Task: estimate the r²SCAN result for W replacing Al at the Σ11(113)[1-10] symmetric tilt GB of L1_2-Al3Sc (most stable site, one solute atom per 1.11 nm²).
Answer: distance from the W solute to the nearest Al atom 2.81 angstrom, distance from the W solute to the nearest Sc atom 2.89 angstrom, q_Bader of the W solute -1.81 e and atomic volume of the W solute (Voronoi) 17.2 Å^3